| crystal | space group | system | theory | remark | result |
|---|---|---|---|---|---|
| ordered W₀.₅Mo₀.₅O₃ | Cmm2, No. 35 | - | PBE | doubtful | electron band mass 0.43 m_0 |
| Pb2FeTaO6 | Fm-3m | - | PBE+U | - | formation energy per atom -2.20 eV per atom |
| Ge₅Si₅Sn₂ | P3m1, No. 156 | - | PBE | - | mean atomic volume 24.3 A^3/atom |
| ordered CdS₀.₅Se₀.₅ | P4/mmm, No. 123 | ε_[001] = +1.6%, uniaxial | PBEsol | without LO-TO splitting | highest Γ-point phonon frequency 185 cm⁻¹ |
| LiFe2CuO6 | R32 | - | MACE-MPA-0 (machine-learned potential) | not the ground state | mean atomic volume 10.4 A^3/atom |
| Ca₃NiReSe₇ | I4mm, No. 107 | 3 GPa | PBEsol | - | mean density of states in a window of roughly ±0.4 eV centred on EF 0.537 states/eV per atom |
| GaIn₂Sb₃ | P3m1, No. 156 | - | SevenNet-l3i5 (machine-learned potential) | - | mean atomic volume 34.5 A^3/atom |
| CoMnNi₆ | C2/m, No. 12 | (001) biaxial strain, ε = -1% | PBE | - | a 7.844 Å; b-axis length 3.515 Å; lattice parameter c 7.157 Å; density ρ 8.761 g/cm3; average nearest-neighbor distance ⟨dNN⟩ 2.474 Å; shortest center-to-vertex distance in the Co coordination polyhedron 2.480 Å |